Calculated properties

Al2In4B2Sb3As5 (Amm2, No. 38) was studied in MACE-MPA-0 (machine-learned potential), where its shear modulus (Hill average) equals 19.38 GPa, its Young's modulus (Hill average) equals 52.05 GPa, its highest zone-centre vibration of the computed cell equals 397.8 cm⁻¹, its energy of mixing from In2AlBSb4 and In2AlBAs4 in the Pmm2 structure equals -1.868 meV/atom, its Poisson's ratio (Hill average) equals 0.343 and its Vickers hardness (empirical estimate) equals 2.927 GPa.

Within SevenNet-0 (machine-learned potential), Al6NiCo2Ru3 (P-3m1, No. 164) is found to have a shear modulus (Hill average) of 52.32 GPa, a Young's modulus (Hill average) of 144.2 GPa, an elastic constant C11 of 279.0 GPa, an elastic constant C12 of 160.8 GPa, an elastic constant C13 of 146.4 GPa and an elastic constant C33 of 307.9 GPa.